Simulation summary

tetragonal Ag2MgCa3 (P4/mmm), (1 0 1) surface, 10.4 Å thick film by r2SCAN → surface energy 0.77 J/m2
tetragonal AlGa3Ir4Ca2 (P-4m2), Ga-site Zn (4-fold site), substitution level 1/12 by r²SCAN+SOC (remark: doubtful: it includes the strain energy of another functional's geometry) → substitution energy 0.73 eV
Pt2Ta, thin (001)-oriented layer, ~10 Å thick, outermost Pt replaced by Ag by WC → density of states within about 0.2 eV of the Fermi level 0.753 states/eV per atom
Cr4Ga (I4/m), (110) surface, 9.0 Å film by HSE06 → theoretical band gap 0.00 eV
orthorhombic ZnSn2O3 (Pmn21), 2D form, 2-layer-thick film by rVV10 → mean electron effective mass 0.55 m_e
AgCu3 (P4/mmm), (110) surface, 9.5 Å film by HSE12 (remark: doubtful: it includes the strain energy of another functional's geometry) → surface energy 1.14 J/m2
monoclinic Mo8Ti (C2/m), (0 1 0) surface, 8.8 Å thick film by r²SCAN+SOC → density of states within about 0.2 eV of the Fermi level 0.802 states/eV per atom
CsCl-type AlPd, Pd-site Hf, substitution level 1/16 by LDA+SOC → density of states within about 0.4 eV of the Fermi level 0.417 states/eV per atom
monoclinic Cr3V4 (Cm), (0 1 0) surface, 5.8 Å thick film by r²SCAN+rVV10 → surface energy 3.67 J/m2
hexagonal Cr3Mo4 (P6/mmm) by r²SCAN+rVV10 → density of states within about 0.4 eV of the Fermi level 0.889 states/eV per atom
ScSbSe3, sheet by HSE06 → electron affinity 4.40 eV
tetragonal ordered In0.5Ga0.5S (I4/mcm) by AM05 (remark: doubtful: the average over energy may be far from the value at the Fermi level itself, and can even change the other way) → density of states within about 0.4 eV of the Fermi level 0.112 states/eV per atom
tetragonal CoCaF4 (I41/a), (0 0 1) surface, 8.2 Å thick film by PBEsol → surface energy 0.51 J/m2
Hg3Zn2Te5 (R3m), (11-20) surface, 9.0 Å film by PBEsol → ionization energy 5.03 eV
Pt2RuSc3, thin (10-10)-oriented layer, around 12 Å thick, {211} surface in the parent cubic setting, substitutional Cu on the outermost Pt sites by r²SCAN-L (remark: doubtful) → density of states within about 0.2 eV of the Fermi level 0.538 states/eV per atom
orthorhombic GaLaO3 (Pnma), Ga-site Al, substitution level 1/8 by HSE06 → theoretical widest gap near the Fermi level 5.653 eV, theoretical gap between filled and empty levels 5.653 eV; vs lab value: undoped GaLaO3 (orthorhombic perovskite, Pnma): band gap 4.4 eV
BaCuSn2 (Cmcm), (001) surface, 6.9 Å film by vdW-DF-C09 → surface energy 1.01 J/m2
cubic FeBaO3 (Pm-3m), Fe-site In, substitution level 1/8 by PBEsol+DMFT → largest lasting moment of a d shell in the paramagnet 3.860 μB, largest instantaneous moment of a d shell 4.009 μB
RhSbO4 (P21/c), Ti substituting for Sb, 12.5% Ti by r2SCAN → lattice constant a 5.563 Å, lattice constant b 4.613 Å, lattice constant c 5.604 Å, mean distance from the doped site to its 6 nearest neighbours 1.962 Å, change in volume per atom -0.950 %
trigonal ZnCd2S2Te (P3m1), Cd-site Hg (next to 4 S), substitution level 1/8 by r2SCAN → lattice constant a 4.183 Å, lattice constant c 10.48 Å, mean distance from the doped site to its 4 nearest neighbours 2.579 Å, change in volume per atom 0.211 %
tetragonal AlCoIrTi (P4mm), (1 1 0) surface, 6.4 Å thick film by SG4 → density of states within about 0.2 eV of the Fermi level 0.645 states/eV per atom
monoclinic Ga3InSe3S (Pm), 2D form, 2-layer-thick film by HSE06+D3 → mean electron effective mass 0.18 m_e
orthorhombic K2S3 (Cmc21), (1 0 0) surface, 10.8 Å thick film by PET-OMAD-S (machine-learned potential) → surface energy 0.26 J/m2
IrNiCuAl, (110) film, about 8 Å thick by LDA → density of states within about 0.2 eV of the Fermi level 0.708 states/eV per atom
orthorhombic CoIr2Sc3 (Cmmm) by r²SCAN+rVV10 → density of states within about 0.4 eV of the Fermi level 0.273 states/eV per atom, spin polarisation near the Fermi level 18.23 %, largest spin moment on one atom 1.256 μB
hexagonal Al5Rh2 (P63/mmc) by SevenNet-l3i5 (machine-learned potential) → formation energy -0.75 eV/atom
CaAu6Zn6 (P6/mmm), neutral Au-on-Zn antisite, 39-atom cell by PBEsol → density of states within about 0.4 eV of the Fermi level 0.325 states/eV per atom
MgIn2Ga (I-4m2), (110) surface, 4.4 Å film by SevenNet-l3i5 (machine-learned potential) → surface energy 0.39 J/m2
monoclinic Cu2SiSe3 (Cc), (0 1 0) surface, 11.6 Å thick film by HSE06 → electron affinity 4.72 eV
rhombohedral PbZrCa2O6 (R3) by PBEsol → formation energy -2.59 eV/atom
trigonal PdPt2Se6 (P-31m) by rev-vdW-DF2 → formation energy -0.35 eV/atom
tetragonal HfBa2S2Se2 (I4/mmm) by PBEsol → bulk modulus 59 GPa